[MACE-MPA-0 (machine-learned potential)] W2NbReS8, sheet: energy of mixing from WReS4 and WNbS4 as such sheets = -14.02 meV/atom